First-principles data

GeSc2Te4 (R-3m) | vdW-DF-cx | formation enthalpy: -0.86 eV per atom
N4TaZr4 (I4/m) | r²SCAN | total magnetic moment per atom: 0.00 μB/atom
Hg8Te7S (F-43m) | HSE06 | calculated energy gap: 0.00 eV
BNbRu (Pmma) | r2SCAN+rVV10 | D_calc: 9.38 g/cm^3 | energy relative to competing phases: 9 meV per atom | cohesive energy (E_coh): 7.22 eV per atom | density of states at the Fermi energy: 0.52 per eV per atom
La3MoO6(21-31) slab (R-3) | r2SCAN+U | γ_surf: 1.00 J m⁻²
perovskite CaCrO3 | r2SCAN+U+rVV10 | bulk modulus B: 199 GPa; vs expt.: bulk modulus = 189 GPa (perovskite, 298 K, high-pressure x-ray diffraction)
Bi3InSn2Se8 (C2/m) | r2SCAN+rVV10 | D_calc: 6.76 g/cm^3 | energy relative to competing phases: 8 meV per atom | cohesive energy (E_coh): 3.26 eV per atom; vs expt.: density = 6.954 g/cm³ (monoclinic, calculated from X-ray cell)
Ag8Cu8Zn8RhSn7Se32 (C2) | r2SCAN+rVV10 | D_calc: 5.79 g/cm^3 | energy relative to competing phases: 53 meV per atom | cohesive energy (E_coh): 3.35 eV per atom | density of states at the Fermi energy: 0.04 per eV per atom
CrB-type tantalum monoboride(0 1 0) slab | r²SCAN (remark: on (010), next to Ta) | energy barrier for dissociating gaseous CH4 on the surface (r²SCAN): 0.097 eV | dissociation barrier of adsorbed CH4 (r2SCAN): 0.20 eV | r2SCAN transition-state energy for CH4 dissociation: 0.10 eV | EFS(CH4 dissociation, adjacent fragments, r²SCAN): -1.56 eV
NiPt3 (R-3m) | r²SCAN | cell volume per atom: 14.4 Å3/atom
As2Te2S (R-3m), Si on As's site | the study of a defect in HSE06 (with r2SCAN+rVV10's lattice and size correction) | EC − ED (HSE06): 0.08 eV | HSE06 defect acceptor level above the VBM: 0.92 eV | distance of the deepest charge transition level from the closer band edge, calculated with HSE06: 0.08 eV
CaCu6Ge2 (P4/mmm) | r2SCAN+rVV10 | total magnetic moment per atom: 0.00 μB/atom
AgF6O2SbTe (P21/c) | r²SCAN | calculated energy gap: 2.66 eV
zirconium(III) nitride (P63/mmc) | r²SCAN | G: 175 GPa | E: 427 GPa; vs expt.: ZrN (fcc, Fm-3m): Young's modulus = 510 GPa; ZrN (rock salt, Fm-3m): shear modulus = 153 GPa (average shear modulus)
AgIn2PSe2 (I-4m2) | r2SCAN+rVV10 | bulk modulus B: 59 GPa
Mg2GaSbO6 (R3) | r2SCAN+U, scaled to measurement | Mn²⁺ emission energy (r2SCAN+U): 1.86 eV
FeGeNb (P-62m) | r²SCAN | maximum local magnetic moment: 2.47 Bohr magnetons | μ_0M_s: 0.00 T | Fermi-level spin polarization magnitude: 0.00 % | E(lowest non-FM order) − E(FM): -141 meV per magnetic atom
Cu3Pd (R-3m), neutral vacancy on the palladium sublattice | r²SCAN | vacancy-induced Δμ_tot: 0.00 Bohr magnetons
S3Sc6Te2 (C2/m) | r²SCAN | formation enthalpy: -1.56 eV per atom
Co2GaNb(1 1 0) slab (Fm-3m) | r2SCAN+rVV10 | γ_surf: 2.78 J m⁻²
AgCuHgSe4Sn (I-4) | r2SCAN+rVV10 | formation enthalpy: -0.28 eV per atom
sulvanite copper tantalum telluride(1 0 0) slab | r²SCAN | electron affinity (semilocal DFT): 3.17 eV | semilocal ionization energy: 4.54 eV
SnIrSe (P21/c) | r2SCAN+rVV10 | calculated energy gap: 0.57 eV
CuGa2LiTe4 (I-4) | r²SCAN | ion-clamped dielectric constant (r²SCAN): 8.92
AgSb3Sn2 (Cc), nitrogen interstitial | r2SCAN+rVV10 (remark: with the framework broken) | N–host binding energy for a single guest atom: -1.92 eV
CuIn3Sb2Te2 (P-4m2) | HSE06 | calculated Eg^dir: 0.51 eV | D_calc: 5.73 g/cm^3 | energy relative to competing phases: 9 meV per atom
Ag2HgGeTeS3 (P1) | derived from a search for surface states (r2SCAN+rVV10) (remark: may differ on a face or cut of like energy; a learned potential puts a cut that couldn't be used 0.12 J/m² lower) | surface band gap as a percentage of the bulk gap at the semi-local level: 67 %
L12 Ag3Au (Pm-3m), (100) surface | r²SCAN | γ_surf: 1.03 J m⁻²
BeTaZn(1 1 0) slab (Imma) | r²SCAN | γ_surf: 2.56 J m⁻²
CuHgInTe3 (Cm) | r²SCAN | formation enthalpy: -0.31 eV per atom
Cd4HgTe5 (I-4) | r2SCAN+rVV10 | cell volume per atom: 34.6 Å3/atom
CaCu2In (P63/mmc) | r²SCAN | D_calc: 5.63 g/cm^3 | energy relative to competing phases: 99 meV per atom | cohesive energy (E_coh): 3.27 eV per atom | density of states at the Fermi energy: 0.40 per eV per atom